Computed values

Crystal; Symmetry; Case; Functional; Remark; Result; experiment
PbMgSe2; P-6m2; -; SevenNet-l3i5 (machine-learned potential); doubtful: it includes the strain energy of another functional's geometry; enthalpy of formation -0.67 eV atom⁻¹; -
CoFeB; #46; under biaxial strain of -0.75% in the (001) plane; LDA; -; "electronic density of states near the Fermi level (within about 0.2 eV) 0.858 states/eV per atom; degree of spin polarisation around E_F -29.05 %; maximum site-projected spin moment 1.742 Bohr magnetons"; -
beta-Sn3N4; -; uniaxial strain ε = -1.5% along [0001]; PBE0@PBE; -; calculated E_gap 1.98 eV; unstrained Sn3N4 (γ, spinel, Fd-3m): band gap 1.55 eV
TiSiC2; P63mc; -; GGA-PBE; -; "m_h* (harmonic average over directions) 0.600 m_0; Hill shear modulus 77.89 GPa; isotropic Young's modulus in the Voigt–Reuss–Hill (VRH) scheme 203.9 GPa; elastic stiffness c11 331.6 GPa; elastic stiffness c12 111.0 GPa"; -